r2SCAN+rVV10 predicts that the band of the Si-O stretch of OH bonded to Si (mixed with the motion of the slab's own bonds; 2 modes per cell) at the reacting site after the step O-HfI3* + H2O → O-HfI2(OH)* + HI (earlier: HfI4 binds at O-H and loses I as HI) on alpha-cristobalite SiO2 (101) surface carrying 4.9 × 10¹⁴ single silanols/cm² (slab model with a cell area of 1.6 nm²) (remark: not checked against measurements; the product may have lower forms) has an absolute IR intensity A per cell (E-field perpendicular to the surface) of 14 km/mol.
r2SCAN+rVV10 gives the band of the bend of GeH bonded to Ge and two Si (2 modes per cell) at the reacting site after the step PH3(g) → PH2* + H* (at the two atoms of one dimer (bare Ge and bare Ge)) on clean Si(001)-(2×1) surface (slab model with a cell area of 2.4 nm²) (remark: not checked against measurements; the product may have lower forms) an absolute IR intensity A per cell (E-field perpendicular to the surface) of 0.3 km/mol.